Compound  Case  Method  Remark  Result
F-terminated amorphous HfO2 (6.7 F nm⁻²)  Cl atom (bonded to Cl) of intact adsorbed Cl2, surface coverage 0.84 nm⁻²  HSE06 ΔSCF on r2SCAN+rVV10 geometries  not checked against measurements; one small patch, and a learned potential made the glass; the surface is metastable, as it has a lower form; less sure, as electrons probably drifted into a level that the hole pulls down  Cl 2p3/2 binding energy shift relative to Cl bonded to Cl in gas-phase Cl2 -1.16 eV
bare α-Al2O3(0001)  Cl atom (in Cl2OW; bonded to W, and to Al of the surface) of reacted WOCl4 (split into Cl2OW (on Al and O) and 2 × Cl (on Al)), coverage 0.73 per nm²  HSE06 ΔSCF on r2SCAN+rVV10 geometries  not checked against measurements; other products may be lower  Cl 2p3/2 binding energy minus that of Cl bonded to W in gaseous WOCl4 -1.01 eV